DFT results

At the PBEsol level, rhombohedral SnGeTe₂ (space group R3̄m) (+1.2% (0001) biaxial strain) shows a lowest optical phonon at the zone centre (negative if imaginary) of -50.51 cm⁻¹.